Calculated properties

| Formula | Theory | Remark | Energy of the singlet relative to the quintet [kJ/mol] | ET − EQ [kJ/mol] |
|---|---|---|---|---|
| gaseous Cr(PF3)3 | r²SCAN-D4//PBE0-D3(BJ) | a ground state's spin is unsure | -3.3 | 49.6 |